PET-OMAD-S (machine-learned potential) run on In4NPAs2 [Pmm2] finished: shear modulus (Hill average) = 30.02 GPa, Young's modulus (Hill average) = 78.37 GPa, Poisson's ratio (Hill average) = 0.305, Vickers hardness (empirical estimate) = 4.533 GPa, longitudinal speed of sound in a polycrystal = 4.337 km/s, transverse speed of sound in a polycrystal = 2.296 km/s
PET-MAD-S 1.6 (machine-learned potential) run on rhombohedral GaAlAsSb [R3m] finished: shear modulus (Hill average) = 33.61 GPa, Young's modulus (Hill average) = 84.38 GPa, elastic constant C11 = 105.8 GPa, elastic constant C12 = 34.82 GPa, elastic constant C13 = 29.03 GPa, elastic constant C33 = 120.0 GPa